Simulation summary

GaIn$_{4}$BAs$_{6}$ (Cm) / PBEsol / compression modulus 62 GPa
Mn$_{3}$Mo (Immm) / SevenNet-0 (machine-learned potential) (remark: doubtful: it relaxed to a cell whose proportions differ from the given one's by over 8%) / compression modulus 241 GPa